formula & system & method & remark & result \\
\hline
hydroxylated α-Al2O3 (0001) facet with bridge-bonded OH at a surface concentration of 15.3/nm² & C atom (in a molecule with no bond to the surface; bonded to H and 2 C) of intact adsorbed acetylacetone (enol), at a coverage of 0.73/nm² & HSE06 ΔSCF on r²SCAN+rVV10 geometries & not checked against measurements & ΔEB(C 1s) relative to gas-phase acacH (C bonded to H and 2 C) -0.78 eV \\
clean Si(100)-p(2×2) with buckled dimers & C atom (bonded to 3 F and C) of intact adsorbed CF3COOH, at a coverage of 0.85/nm² & r²SCAN ΔSCF on r²SCAN+rVV10 geometries & not checked against measurements; at best metastable, as a reacted form is lower; less sure, as electrons probably drifted into a level that the hole pulls down & C 1s binding energy shift relative to C bonded to 3 F and C in gas-phase CF3COOH -2.38 eV; final-state contribution to the C 1s core-level shift relative to C bonded to 3 F and C in gas-phase CF3COOH -1.91 eV \\
pristine Ru(0001) & C atom (in CH2; bonded to 2 H, and to 3 Ru of the surface) of the adsorbed product of the step Me* → CH2* + H* (earlier: Me is adsorbed alone), at a coverage of 0.99/nm² & RPBE ΔSCF on r²SCAN+rVV10 geometries & not checked against measurements; the product may have lower forms & shift in C 1s core ionisation energy (binding energy plus adsorbate-free surface work function) relative to carbon attached to 4 H in CH4 gas -2.37 eV \\
dried amorphous SiO2 substrate with exposed, strained silicon sites and 1.4 × 10¹⁴ free OH groups per cm² & C atom (bonded to 3 H and C; 0.4 Å above the adsorbate-free surface's top heavy atom) of intact adsorbed SiMe3(NEt2), at a coverage of 0.69/nm² & PBEsol ΔSCF on r²SCAN+rVV10 geometries & not checked against measurements; one small patch, and a learned potential made the glass; the surface is metastable, as it has a lower form & core-level C 1s binding-energy shift (relative to C bonded to 3 H and C in gaseous SiMe3(NEt2)) 0.21 eV \\